| crystal | symmetry | theory | theoretical largest eigenvalue gap in the neighborhood of the Fermi level [eV] | theoretical electronic gap between occupied and empty levels [eV] |
|---|---|---|---|---|
| Ga4P2AsSb | I-4 | PBEsol | 0.686 | 0.686 |